Calculated properties

HSE predicts that a (10-11)-oriented surface of Ag3Cu2 (#166) (12.0 Å film) (remark: doubtful: it includes the strain energy of another functional's geometry) has a specific surface energy of 0.94 J m⁻². HISS predicts that a (100)-oriented surface of CdHg2SSe2 (#36) (19.2 Å film) (remark: doubtful: it includes the strain energy of another functional's geometry) has a specific surface energy of 0.19 J m⁻². r²SCAN gives a (11-20)-oriented surface of LaYCu2O4 (#164) (7.3 Å film) a specific surface energy of 0.84 J m⁻². SCAN+rVV10 predicts that a (10-10)-oriented surface of MgYNi2Si2 (#164) (17.4 Å film) (remark: doubtful: it includes the strain energy of another functional's geometry) has a specific surface energy of 2.25 J m⁻². HSE gives the (10-10) surface of MgSn5 (P-62m) (19.7 Å film) (remark: doubtful: it includes the strain energy of another functional's geometry) a specific surface energy of 0.33 J m⁻². PBEsol+SOC predicts that a (101)-oriented surface of VO2(R) (4.8 Å film) (remark: doubtful: it includes the strain energy of another functional's geometry) has a specific surface energy of 0.95 J m⁻². HSE gives a (11-20)-oriented surface of BaNiGa2 (#166) (4.1 Å film) (remark: doubtful: it includes the strain energy of another functional's geometry) a specific surface energy of 0.81 J m⁻². GGA-PBEsol predicts that a (110)-oriented surface of MnFeAs (#216) (3.8 Å film) (remark: doubtful) has a specific surface energy of 1.89 J m⁻².